Q: What does LDA give for Rb$_2$KTlCl$_4$ (space group P2/m, #10)?
A: The polycrystalline shear modulus in the Voigt-Reuss-Hill approximation is 9.92 GPa, the Young's modulus E in the Hill approximation is 26.20 GPa, the polycrystalline Poisson's ratio ν (Hill average) is 0.320, the v$_L$ (polycrystal) is 3.154 km/s and the S-wave velocity of the polycrystalline material is 1.623 km/s.

Task: estimate the PET-OMat-S (machine-learned potential) result for CsKNa$_2$Se$_2$ (space group P4mm, #99).
Answer: polycrystalline shear modulus in the Voigt-Reuss-Hill approximation 8.68 GPa, Young's modulus E in the Hill approximation 22.46 GPa, C11 34.12 GPa, C12 6.99 GPa, C13 14.17 GPa and C33 24.45 GPa

Q: What does PET-OMat-S (machine-learned potential) give for Ag$_4$Cu$_2$Ga (space group I4/mmm, #139)?
A: The polycrystalline shear modulus in the Voigt-Reuss-Hill approximation is 20.62 GPa, the Young's modulus E in the Hill approximation is 57.37 GPa, the C11 is 113.8 GPa, the C12 is 67.99 GPa, the C13 is 85.51 GPa and the C33 is 87.98 GPa.

Task: estimate the MACE-MPA-0 (machine-learned potential) result for Cs2KRuH6 (space group Fm-3m).
Answer: polycrystalline shear modulus in the Voigt-Reuss-Hill approximation 11.49 GPa, Young's modulus E in the Hill approximation 30.08 GPa, C11 42.44 GPa, C12 18.26 GPa, C44 11.10 GPa and polycrystalline Poisson's ratio ν (Hill average) 0.309

Q: What does Stillinger-Weber (force field) give for CdHg$_2$Te$_2$Se (space group Cmc2$_1$, #36)?
A: The polycrystalline shear modulus in the Voigt-Reuss-Hill approximation is 18.11 GPa, the Young's modulus E in the Hill approximation is 47.97 GPa, the highest zone-center phonon frequency of the computed cell is 233.7 cm-1, the polycrystalline Poisson's ratio ν (Hill average) is 0.325, the v$_L$ (polycrystal) is 3.068 km/s and the S-wave velocity of the polycrystalline material is 1.564 km/s.

Task: estimate the SevenNet-l3i5 (machine-learned potential) result for NiRhAl$_2$ (space group P3m1, #156).
Answer: polycrystalline shear modulus in the Voigt-Reuss-Hill approximation 32.59 GPa, Young's modulus E in the Hill approximation 89.51 GPa, C11 147.6 GPa, C12 89.19 GPa, C13 96.48 GPa and C33 224.5 GPa

Task: estimate the PBEsol result for Tl$_3$ClBr$_2$ (space group P-3m1, #164).
Answer: polycrystalline shear modulus in the Voigt-Reuss-Hill approximation 7.34 GPa, Young's modulus E in the Hill approximation 19.80 GPa, C11 31.63 GPa, C12 13.91 GPa and C13 19.64 GPa

Task: estimate the PBEsol result for CrIn$_2$SbO$_8$ (space group Cmmm, #65).
Answer: polycrystalline shear modulus in the Voigt-Reuss-Hill approximation 77.47 GPa, Young's modulus E in the Hill approximation 204.1 GPa, largest single-site spin moment (m$_{max}$) 0.947 μ_B, polycrystalline Poisson's ratio ν (Hill average) 0.317, v$_L$ (polycrystal) 6.782 km/s and S-wave velocity of the polycrystalline material 3.508 km/s

Q: What does PBEsol give for Pd$_3$ZnO$_6$ (space group Cmmm, #65)?
A: The polycrystalline shear modulus in the Voigt-Reuss-Hill approximation is 57.61 GPa, the Young's modulus E in the Hill approximation is 157.8 GPa, the polycrystalline Poisson's ratio ν (Hill average) is 0.369, the v$_L$ (polycrystal) is 6.146 km/s and the S-wave velocity of the polycrystalline material is 2.799 km/s.

Q: What does PBEsol give for AgHg2InTe4 (space group I-42m)?
A: The polycrystalline shear modulus in the Voigt-Reuss-Hill approximation is 14.24 GPa, the Young's modulus E in the Hill approximation is 38.51 GPa, the C11 is 54.47 GPa, the C12 is 37.69 GPa, the C13 is 37.78 GPa and the C33 is 54.06 GPa.

Q: What does PET-OMat-S (machine-learned potential) give for KAlC$_2$O$_6$ (space group R-3, #148)?
A: The polycrystalline shear modulus in the Voigt-Reuss-Hill approximation is 37.49 GPa, the Young's modulus E in the Hill approximation is 93.36 GPa, the C11 is 184.1 GPa, the C12 is 34.44 GPa, the C13 is 32.88 GPa and the C33 is 58.94 GPa.

Q: What does PET-MAD-S 1.6 (machine-learned potential) give for Cs2K2H3Br (space group Pmmm)?
A: The polycrystalline shear modulus in the Voigt-Reuss-Hill approximation is 7.37 GPa, the Young's modulus E in the Hill approximation is 18.38 GPa, the highest zone-center phonon frequency of the computed cell is 660.8 cm-1, the polycrystalline Poisson's ratio ν (Hill average) is 0.247, the v$_L$ (polycrystal) is 2.876 km/s and the S-wave velocity of the polycrystalline material is 1.668 km/s.